First-principles data

cubic yttrium oxide (space group Ia-3, #206), vacancy–vacancy defect pair (V_O–V_Y), in its lowest form at each charge by DD-r²SCAN (remark: not checked against measurements) -> min eig(P_ij), elastic dipole tensor, q = -1, E_F − E_VBM = 0 (positive for expansion) -0.5 eV, middle of the three eigenvalues of the elastic dipole P, charge state q = -1, Fermi level pinned at the VBM, P > 0 for expansion 10.1 eV, elastic dipole tensor, max. principal value (q = -1, E_F at VBM, > 0 for expansion) 11.2 eV
freestanding HfO2 membrane with (010) faces and 6 cation layers, derived from the antipolar orthorhombic Pbca polymorph, indexed on a 10.0 × 5.2 × 5.0 Å cell, at +3% biaxial strain, bare by r²SCAN on r²SCAN+rVV10 geometries (remark: not checked against measurements) -> specific surface energy (mean of both faces, relative to the equally strained crystal) 1.6 J/m², energy above the unstrained bulk P21/c phase 550.0 meV per cation, energy of the equally strained parent crystal relative to the unstrained bulk monoclinic (P21/c) phase 111.1 meV per cation, magnitude of the vacuum-level offset between the two faces 0.00 eV
O2 adsorbed on Cu(111) by rev-vdW-DF2 -> shortest adsorbate-to-substrate O–Cu bond distance 1.92 Å, oxygen–oxygen bond length in the adsorbate 1.51 Å
gas-phase electron-impact dissociative ionization Ga(CF3)2 + e⁻ → CF3⁺ + Ga(CF3) + 2e⁻ by r²SCAN-D4//ωB97X-D3(BJ) (remark: not checked against measurements) -> thermodynamic threshold (T = 0 K) 10.33 eV